- S-adsorbed Ni(111) (θ = 14.4 S/nm², initially adsorbate-free surface), 0.62 nm² cell: r2SCAN+rVV10 (remark: a rebuilt layer, which a real surface needn't reach; from a provisional projection) ICOHP_avg before modification (unbroken backbonds to Ni neighbors, lifted surface Ni coordinated to 3 added S) -1.15 eV, mean ICOHP of unbroken backbonds to Ni after surface modification (lifted surface Ni bound to 3 of the added S atoms) -0.58 eV